At the PET-OMAD-S (machine-learned potential) level, hexagonal Ti4PbSiC2 in P-6m2, #187 shows a compression modulus of 142 GPa.

At the DFT-HSE06 level, triclinic Ag2Zn2AlGaSe6 in P1, #1 (uniaxial strain ∥ [010]: -4.5%) shows a unit-cell edge length a of 7.149 Å, a lattice parameter b of 6.780 Å, a lattice parameter c of 7.270 Å, a ρ_calc of 5.288 g cm⁻³, an avg. NN distance r_NN of 2.428 Å and a shortest center-to-vertex distance in the Ag coordination polyhedron of 2.631 Å.

At the PET-OMat-S (machine-learned potential) level, rhombohedral Nb8CuNi3Al12 in R-3m, #166 shows a mean atomic volume of 15 Å3/atom.

At the DFT-PBEsol level, tetragonal Ga2BP2As in I-4m2, #119 shows an elastic stiffness constant C33 of 176.2 GPa, an elastic stiffness constant C44 of 70.66 GPa, a ν_H of 0.242, an empirical-model Hv of 9.192 GPa, a longitudinal wave speed c_L in a polycrystal of 6.315 km s⁻¹ and a v_t (polycrystal) of 3.683 km s⁻¹.